Calculations on 6-atom Ta nucleus on a Cu(111) substrate (minimum-energy configuration found, non-reacted with the surface) with r²SCAN+rVV10 (remark: this method missed its lab check; a larger cell may hold a lower, longer shape) yield a binding energy per atom against isolated adatoms (positive if bound) of 2.38 eV, an energy to detach one atom as an isolated adatom of 3.13 eV, an energy per atom relative to the bulk metal of 1.85 eV, a binding energy per atom against free atoms (positive if bound) of 6.46 eV and an energy to split into adsorbed clusters of 4 and 2 atoms of 3.58 eV.
Calculations on the reaction IrCl(CO)3(g) + 1/2 Zn(C2H5)2(g) → Ir(s) + 1/2 ZnCl2(g) + 1/2 C2H4(g) + 1/2 C2H6(g) + 3 CO(g) with optB88-vdW//rev-vdW-DF2 (remark: this method missed its lab check, putting depositions too far uphill) yield an electronic reaction energy of 1.20 eV, a reaction free energy with each gas at 1 bar (200 °C) of -0.88 eV, a reaction free energy with each gas at 1 bar (300 °C) of -1.27 eV and a reaction free energy with each gas at 1 bar (400 °C) of -1.66 eV.
With transition-state theory on optB88-vdW//r²SCAN+rVV10, we obtain for trimethylamine adsorbed on bare Ru(0001) surface (surface cell area 1.01 nm²) (remark: not checked against measurements) a Arrhenius activation energy of molecular desorption (250 °C) of 1.23 eV, a log10 of the rate constant of molecular desorption in s⁻¹ (150 °C) of 2.3, a log10 of the rate constant of molecular desorption in s⁻¹ (250 °C) of 5.1, a log10 of the rate constant of molecular desorption in s⁻¹ (350 °C) of 7.0 and a log10 of the rate constant of molecular desorption in s⁻¹ (450 °C) of 8.4.
Calculations on Cu substituting for Si at the Σ13 (510)[001] symmetric tilt grain boundary in diamond-cubic Si (substituting for Si 0.9 Å from the boundary plane, charge 0, one solute atom per 1.51 nm²) with r²SCAN (remark: not checked against measurements) yield a segregation energy from a substitutional site in bulk Si (negative if bound) of -0.79 eV.
Calculations on an isolated pair of neutral Li and Hg atoms (lowest electronic state found, classical scattering by the repulsive part of the potential, by centre-of-mass energy) with scalar-relativistic Hartree-Fock (remark: not checked against measurements) yield a momentum-transfer cross section (at 100 eV) of 2.37 Å², a momentum-transfer cross section (at 300 eV) of 1.24 Å², a momentum-transfer cross section (at 1000 eV) of 0.554 Å² and a momentum-transfer cross section (at 3000 eV) of 0.234 Å².
With r²SCAN + Boltzmann transport with electron-phonon scattering, we obtain for LiPtGa2 (Fm-3m) (remark: this method missed its lab check) a phonon-limited resistivity at 295 K of 10.6 μΩ cm and an electron mean free path at 295 K, as ρλ over the phonon-limited resistivity of 10.4 nm.
Calculations on the C–Ge complex (C(Si)–Ge(Si)) in quartz (SiO2) (P3_221) (charge -1, spin 1/2, about C1 symmetry, nucleus: O with 1 C at 1.40 Å and 1 Si at 1.62 Å, 4.07 Å from the atom with the most spin) with HSE (remark: this charge is never the stable one) yield an isotropic ¹⁷O hyperfine coupling a of -16.0 MHz, an axial ¹⁷O hyperfine coupling b (A∥ = a + 2b) of -3.10 MHz, a quadrupole coupling eQVzz/h of ¹⁷O of -9.72 MHz, a field-gradient asymmetry η of 0.38, a net spin on the atom (in its Voronoi cell) of 0.018 electrons and a net s spin on the atom (in its PAW sphere) of 0.002 electrons.
Calculations on O vacancy near the amorphous HfO2/amorphous Al2O3 interface (at a depth of 0.5 Å in amorphous HfO2 from interface 2, with 1 Al and 3 Hf nearest neighbors) with HSE (remark: one site in one model; a metastable level; this method missed its lab check; includes rebonding) yield a vertical level above valence band of amorphous HfO2 (charge -1 to 0) of 3.27 eV, a relaxation energy after the vertical transition (charge -1 to 0) of 1.55 eV and a mass-weighted displacement ΔQ between the charge states (0/-1) of 10.4 amu^½ Å.
Calculations on the band of the antisymmetric Si-H stretch of SiH2 bonded to I and N (one mode per cell) at the reacting site after the step N-H* + SiH2I2 → N-SiH2I* + HI on β-Si3N4(0001) with 6.0 NH2 and 6.0 NH per nm² (1.5 nm² cell) with rev-vdW-DF2 (remark: not checked against measurements; the product may have lower forms) yield an infrared intensity (per cell, field normal to the surface) of 0.6 km/mol.
Calculations on an O atom (bonded to 3 In and 1 Ga; to 1 In, 1 Ga and 1 Zn without the defect; 2.55 Å from the defect) at interstitial H (charge -1; as H on metal; nearest metals Zn at 1.6 Å, Ga at 1.8 Å, In at 3.0 Å, Zn at 3.5 Å and In at 3.5 Å) in amorphous mixed oxide of indium, gallium and zinc in the atomic proportions 2:1:2 with HSE06 on r²SCAN geometries (remark: such values missed their lab check; a learned potential made the glass; usually not the lowest form at this charge; includes a lasting rearrangement of the glass) yield a quadrupole coupling C_Q of ¹⁷O of -3.03 MHz.
With rev-vdW-DF2, we obtain for the surface reaction SiH3Cl* → SiH3* + Cl* on the Ni-terminated δ-Ni2Si(100) surface (axes b < a < c) (remark: the barrier may be too low, as DFT didn't follow the whole path; it probably has a faster way to split) a Si-Cl distance in the transition state (breaking bond) of 3.14 Å, a magnitude of the transition state's imaginary frequency (rigid slab) of 51 cm-1, a net Bader charge on the adsorbate in the transition state of -0.32 e and a zero-point correction to the forward barrier of -0.03 eV.
With HSE, we obtain for a Si atom (bonded to 4 O at 1.57 to 1.82 Å; 2.8 Å from the defect's centre; 4.0 Å into the amorphous SiO2 from the interface at the Ga face (0001) of GaN) at an O vacancy (charge +2; 3.6 Å into the amorphous SiO2 from the interface at the Ga face (0001) of GaN) in a stack of polar-oriented GaN with SiO2 overlayers (remark: one small model of the interface; atoms move off their sites) an intrinsic-atomic-orbital (IAO) charge of Si (ground state) of 1.84 e.
Calculations on a Ga atom (bonded to 4 O at 1.81 to 1.89 Å) (the 2nd highest in coupling of 4 such) in low-density amorphous InGaZnO4 (4.75 g/cm³) (defect-free, melt-quenched sample 8) with LAK on r²SCAN geometries (remark: such values missed their lab check; a learned potential made the glass) yield a quadrupole coupling C_Q of ⁷¹Ga of 13.5 MHz.
With r²SCAN, we obtain for an O atom (bonded to 4 In; 2.55 Å from the defect) at an O vacancy holding one H (charge +1; as H on metal; the missing O was bonded to 1 In and 2 Zn; nearest metals Zn at 1.9 Å, In at 2.0 Å, Zn at 2.0 Å, In at 3.2 Å and Zn at 3.3 Å) in indium zinc oxide (amorphous, 1 In per 2 Zn) (remark: such values missed their lab check; a learned potential made the glass) a quadrupole coupling C_Q of ¹⁷O of 3.65 MHz and a field-gradient asymmetry η of 0.62.
Calculations on the gas-phase dissociative ionization e⁻ + HfCl(OH) → HfCl⁺ + OH + 2 e⁻ with ωB97M-V//ωB97X-D3(BJ) (remark: not checked against measurements; the spin-orbit correction may lower a closed shell slightly too much; spin-contaminated) yield a thermochemical threshold energy at 0 K of 12.75 eV.
With harmonic transition-state theory on optB88-vdW//rev-vdW-DF2, we obtain for the surface reaction MoCl4* + Al* ⟶ MoCl3* + AlCl* on the Mo(111) slab (remark: the same calculation in rev-vdW-DF2 missed its lab check on barriers; only an estimate, as no saddle converged) a log10 of the forward rate constant in s⁻¹ (200 °C, per site at unit coverages) of 6.9, a log10 of the forward rate constant in s⁻¹ (300 °C, per site at unit coverages) of 8.1, a log10 of the forward rate constant in s⁻¹ (400 °C, per site at unit coverages) of 8.9 and a log10 of the backward rate constant in s⁻¹ (300 °C, per site at unit coverages) of -6.7.